Computed values

wurtzite GaN with Mg on 8.33% of the cation sites and Hf on 8.33% of the cation sites, (0001) film at -2% biaxial strain, one quasi-random Ga40Mg4Hf4N48 cell by r2SCAN+rVV10 → mean Born effective charge of N (perpendicular to c) -2.64 e, mean Born effective charge of N (along c) -2.81 e